Computed values

Al$_{6}$ZrHf$_{3}$Sc$_{2}$ (No. 44)
functional: PET-OMAD-S (machine-learned potential)
Hill shear modulus: 53.59 GPa
Hill Young's modulus E$_{H}$: 135.3 GPa
maximum zone-centre phonon frequency ω$_{max}$ of the modelled cell: 321.1 1/cm
ScZr$_{2}$Al$_{3}$–ScHf$_{2}$Al$_{3}$ mixing energy (Imma endmembers as reference): 0.896 meV atom⁻¹
isotropic Poisson ratio (VRH): 0.262
polycrystalline P-wave velocity: 5.041 km s⁻¹

BiPbCsCl$_{6}$ (No. 149)
functional: PET-OMat-S (machine-learned potential)
Hill shear modulus: 4.24 GPa
Hill Young's modulus E$_{H}$: 11.26 GPa
elastic constant C$_{11}$: 20.21 GPa
elastic constant C$_{12}$: 12.88 GPa
elastic constant C$_{13}$: 6.85 GPa
elastic constant C$_{33}$: 12.01 GPa

In2AlGa3N6 (Pm)
functional: PET-MAD-S 1.6+D3(BJ) (machine-learned potential)
Hill shear modulus: 90.13 GPa
Hill Young's modulus E$_{H}$: 230.9 GPa
maximum zone-centre phonon frequency ω$_{max}$ of the modelled cell: 747.1 1/cm
InGa$_{2}$N$_{3}$–InAl$_{2}$N$_{3}$ mixing energy (Pmn21 endmembers as reference): -2.814 meV atom⁻¹
isotropic Poisson ratio (VRH): 0.281
hardness (Vickers, empirical estimate): 13.61 GPa

Au$_{3}$RbSe$_{2}$ (No. 164)
functional: PBEsol
Hill shear modulus: 7.20 GPa
Hill Young's modulus E$_{H}$: 18.74 GPa
elastic constant C$_{11}$: 30.73 GPa
elastic constant C$_{12}$: 14.74 GPa
elastic constant C$_{13}$: 12.28 GPa
elastic constant C$_{33}$: 14.52 GPa

Pb$_{2}$Mo$_{6}$Nb$_{6}$SiGe (No. 146)
functional: MACE-MPA-0 (machine-learned potential)
Hill shear modulus: 79.69 GPa
Hill Young's modulus E$_{H}$: 210.7 GPa
elastic constant C$_{11}$: 300.2 GPa
elastic constant C$_{12}$: 145.4 GPa
elastic constant C$_{13}$: 147.8 GPa
elastic constant C$_{33}$: 290.4 GPa

CoNbTi$_{2}$Hf$_{3}$Sb$_{2}$ (No. 38)
functional: MACE-MPA-0 (machine-learned potential)
Hill shear modulus: 56.26 GPa
Hill Young's modulus E$_{H}$: 149.1 GPa
maximum zone-centre phonon frequency ω$_{max}$ of the modelled cell: 199.2 1/cm
Hf$_{3}$Ti$_{3}$CoSb$_{2}$–Hf$_{3}$Nb$_{3}$CoSb$_{2}$ mixing energy (P-62m endmembers as reference): -3.765 meV atom⁻¹
isotropic Poisson ratio (VRH): 0.325
polycrystalline P-wave velocity: 4.686 km s⁻¹

Ag$_{2}$GeS$_{2}$Te (No. 44)
functional: PBEsol
Hill shear modulus: 15.90 GPa
Hill Young's modulus E$_{H}$: 43.74 GPa
isotropic Poisson ratio (VRH): 0.376
polycrystalline P-wave velocity: 3.823 km s⁻¹
v$_{t}$ (polycrystal): 1.707 km s⁻¹
Debye temperature from elastic constants: 197.8 K

Ni$_{2}$Pt$_{3}$Pd$_{3}$Co$_{4}$ (No. 1)
functional: SevenNet-l3i5 (machine-learned potential)
Hill shear modulus: 64.62 GPa
Hill Young's modulus E$_{H}$: 175.0 GPa
maximum zone-centre phonon frequency ω$_{max}$ of the modelled cell: 282.2 1/cm
isotropic Poisson ratio (VRH): 0.354
polycrystalline P-wave velocity: 4.695 km s⁻¹
v$_{t}$ (polycrystal): 2.231 km s⁻¹